Simulation summary

CuNiSn2 (P-3m1, trigonal) was studied in r2SCAN+SOC, where its average DOS within approximately ±0.4 eV of the Fermi level equals 0.395 states/eV per atom.
A neutral vacant Si site (VSi) (next to 3 Ge, 2 Si and 5 W) in Ge2MoSi6W3 (C2/m, monoclinic) (simulation box of 36 atoms) was studied in HSE06, where its average DOS within approximately ±0.4 eV of the Fermi level equals 0.256 states/eV per atom.
A neutral As antisite on the Mg site (AsMg) (site 1 of 3) in As3CdCsMg3 (Pmm2, orthorhombic) (pure-element reservoirs, 32-atom supercell) was studied in MACE-MPA-0 (machine-learned potential), where its defect formation energy equals 1.84 eV.
The (110) facet of AgAlLa4 (P4/mmm, tetragonal) (10.9 Å thin film) was studied in r2SCAN+SOC, where its WF equals 3.06 eV.
A neutral Te interstitial in V2Pt3Se5Te5 (P1) (30-atom cell) was studied in r2SCAN+rVV10, where its average DOS within approximately ±0.4 eV of the Fermi level equals 0.317 states/eV per atom, its electron spin polarization in an energy window around EF equals 26.91 %, its net spin magnetisation per cell equals 4.789 Bohr magnetons and its largest atomic spin magnetic moment equals 1.430 Bohr magnetons.
Ge3O8Si (P2/m, monoclinic) was studied in vdW-DF3-opt1, where its computed bandgap equals 2.11 eV.
Within GGA-PBEsol, CaNiSi2 (Cmcm, orthorhombic) (remark: without LO-TO splitting) is found to have a highest Γ-point phonon frequency of 432 cm⁻¹.
The (110) facet of Br2Cs2I4Ta (C2/m, monoclinic) (12.9 Å thin film) was studied in r²SCAN, where its average DOS within approximately ±0.2 eV of the Fermi level equals 0.976 states/eV per atom.
Neutral interstitial H (H(i)) in C5HfNbTi3 (R3m, rhombohedral) (simulation box of 40 atoms) was studied in SG4, where its average DOS within approximately ±0.4 eV of the Fermi level equals 0.234 states/eV per atom.
Within GGA-PBEsol, the (100) surface of IrNi4 (I4/m) (8.4 Å film) is found to have a WF of 4.98 eV.
Hf6Fe5Co (Immm) was studied in GGA-PBEsol, where its net magnetic moment μ equals 0.10 μB/atom.
Within r²SCAN, S replacing N (SN) (site 2 of 2) in wurtzite-derived BeN2Si (1 of 32 replaced) (remark: doubtful: the cell isn't fully relaxed) is found to have a net spin magnetisation per cell of 1 Bohr magnetons and a largest atomic spin magnetic moment of 0.101 Bohr magnetons.
Within r²SCAN, Mg replacing Bi (MgBi) in BiNi2Sc4Zr (Fmmm, orthorhombic) (1 of 4 replaced) is found to have a ΔE_sub of 2.24 eV.
The (001) surface of Ba4Ga (I4/m) (12.5 Å film) was studied in WC, where its computed bandgap equals 0.00 eV.
Within r²SCAN, AlBiNbO8Ta (P2, monoclinic) is found to have a strong optical absorption onset E_onset at 10 μm⁻¹ of 3.454 eV, a reflectivity R(λ = 589 nm) of 17.97 %, a refractive index at a wavelength of 589 nm of 2.472, an optical extinction coefficient at a wavelength of 589 nm of 0.000, a refractive index at a wavelength of 193 nm of 2.243 and an optical extinction coefficient at a wavelength of 193 nm of 1.301.
Within HSE06, Al3Ga3N7Sc (Cm, monoclinic) is found to have a computed width of the largest electronic gap close to EF of 4.015 eV and a computed HOMO-LUMO energy gap ΔEHL of 4.015 eV.